Calculations on the protonolysis reaction Sn(CH3)4(g) + HI(g) → Sn(CH3)3I(g) + CH4(g) with transition-state theory with Eckart tunneling on PW6B95-D3(BJ)//ωB97X-D3(BJ) (remark: the same calculation in ωB97M-V missed its lab check on rates) yield a log10 rate constant (cm3 molecule-1 s-1, 100 °C, high-P limit) of -23.2, a log10 rate constant (cm3 molecule-1 s-1, 200 °C, high-P limit) of -21.0, a log10 rate constant (cm3 molecule-1 s-1, 300 °C, high-P limit) of -19.6 and a log10 rate constant (cm3 molecule-1 s-1, 400 °C, high-P limit) of -18.5.
With PBEsol ΔSCF on r²SCAN+rVV10 geometries, we obtain for a C atom (bonded to 3 H and C; one of 2 alike) of intact adsorbed iPrOH on bare (111)-oriented copper surface (adsorbed at a surface density of 1.14 × 10¹⁴ per cm²) (remark: not checked against measurements; the hole is probably overscreened in this small cell) a core-level C 1s binding-energy shift (relative to C bonded to 3 H and C in gaseous iPrOH, a mean over 2 such atoms, after adding the adsorbate-free surface's work function) of -0.97 eV.
Calculations on a surface O atom (bonded to H and Hf, and to Hf of the adsorbate; accepting an H bond from O; 0.1 Å above the adsorbate-free surface's top heavy atom) beside intact adsorbed Hf(OiPr)4 on hydroxylated m-HfO2(-111) slab with 2.3 singly coordinated and 2.3 bridge-bonded OH groups per nm² of surface (adsorbed at a surface density of 0.57 × 10¹⁴ per cm²) with PBEsol ΔSCF on r²SCAN+rVV10 geometries (remark: its lab check passed, but had no case like this) yield an O 1s core-level binding energy (CLBE, from the surface's pre-adsorption vacuum level, aligned to one measured peak) of 536.75 eV and an O 1s binding energy shift relative to the substrate peak of 1.41 eV.
With DD-PBE0 on HSE06 geometries, we obtain for interstitial Ag in β-Si3N4 [P63/m] (charge -2, spin 1/2, about Cs symmetry) (remark: this charge is never the stable one) a N↑ − N↓ summed over all Ag atoms of 0.15 electrons, a N↑ − N↓ summed over all N atoms of 0.35 electrons and a N↑ − N↓ summed over all Si atoms of 0.49 electrons.